First-principles data

| formula | system | method | net spin moment of the cell [μB] | largest spin moment on one atom [μB] |
|---|---|---|---|---|
| indium chromium sulfide (InCrS$_3$) | neutral Cr antisite on the In site (CrIn) in a sheet, 20-atom host supercell | r²SCAN | 15 | 2.949 |